Calculations on ZnCdSe2 (P3m1, trigonal) (-3.6% (0001) biaxial strain) with PBEsol+D3(BJ) yield a lowest optical phonon at the zone centre (negative if imaginary) of 32.14 cm⁻¹.
With PET-OMat-S (machine-learned potential), we obtain for BiSrCs (P4/nmm, tetragonal) (remark: without LO-TO splitting) a top optical phonon of 118 cm⁻¹.